Task: estimate the DFT (r2SCAN) result for Y2PdIn8 (P4/mmm).
Answer: lattice constant a 4.664 Å and lattice constant c 12.02 Å